[r2SCAN] mercury thallium lead chloride HgTl₂PbCl₄ (space group C2/m), -1% biaxial strain in the (100) plane: cell length a = 13.76 Å, b-axis length = 4.327 Å, c = 8.914 Å, density ρ = 6.419 g/cc, average nearest-neighbor distance = 3.007 Å, shortest Cl–X distance (X in the first shell) = 2.878 Å